compound; space group; system; functional; heat-carrier mean free path (median) [nm]; median group velocity of heat-carrying phonons [km s⁻¹]; median lifetime of heat-carrying phonons [ps]
ordered Cd0.5Zn0.5Te; I-42d, no. 122; absolute temperature 300 K; r2SCAN+rVV10; 170; 1.8; 82
NiF3; R-3, no. 148; absolute temperature 600 K; r2SCAN+U; 17; 3.6; 4.5
Ho2ZnS4; Pnma; at 600 K; r²SCAN; 52; 2.1; 24
keutschite (AgCu2AsS4); -; absolute temperature 300 K; r²SCAN; 17; 1.8; 9.1